DFT results

vanadium manganese selenide VMnSe₅ in P2₁/m by hybrid DFT (HSE06) (remark: doubtful: it includes the strain energy of another functional's geometry) => formation energy from the elements -0.61 eV per atom
magnesium lead mercury telluride MgPbHg₂Te₄ in I4̄2m by PET-MAD-S 1.6+D3(BJ) (machine-learned potential) => formation energy from the elements -0.39 eV per atom
scandium dioxide (ScO₂) in C2/m by MACE-MPA-0 (machine-learned potential) => formation energy from the elements -3.01 eV per atom
Cr2InC in R3m by DFT (r2SCAN) => formation energy from the elements 0.14 eV per atom